Computed values

CuTaO3 (C2/m)
functional: r²SCAN
κL along a at room temperature (BTE, r2SCAN): 3.45 W/(m K)
phonon thermal conductivity along b at room temperature from r²SCAN Boltzmann transport calculations: 2.52 W/(m K)
phonon thermal conductivity along the c axis at room temperature from r2SCAN Boltzmann transport calculations: 3.29 W/(m K)
Λ50 at room temperature (phonon BTE, r2SCAN): 44.0 nm
κL (avg., isotopically pure, 300 K, r2SCAN-BTE): 3.09 W/(m K)
Γ_4ph/Γ_total of heat-carrying phonons at room temperature (r2SCAN, BTE): 17.3 %

(0001) Ba3Al5 surface (P63/mmc, hexagonal)
functional: r²SCAN
surface energy: 0.45 J m⁻²